Computed values

Within DFT (LDA), a bilayer of GaSe-type GaInS2 (S-In-Ga-S from the bottom) on SnSe2 in AbC BaaB stacking (stacking sequence read from the bottom up, capital letters denote anions, lattice-matched by strain) (remark: not checked against measurements) is found to have an energy relative to AbC AccA stacking of 9.11 meV per unit cell, a vdW gap d_vdW (atomic plane to atomic plane) of 2.906 Å, an electrostatic potential difference (vacuum above minus vacuum below) of 266.3 mV, a rigid-layer shear (C) mode frequency of 14.8 1/cm and a rigid-layer breathing mode frequency of 26.7 1/cm.
an antiparallel bilayer of GaSe-type AlS on HfS2 in AbC CbbC stacking (sites lettered from the bottom, anions in capitals, strained to a common lattice) was studied in optB86b-vdW (remark: not checked against measurements), where its energy relative to AbC AccA stacking equals 66.05 meV per unit cell, its vdW gap d_vdW (atomic plane to atomic plane) equals 3.592 Å and its electrostatic potential difference (vacuum above minus vacuum below) equals 147.0 mV.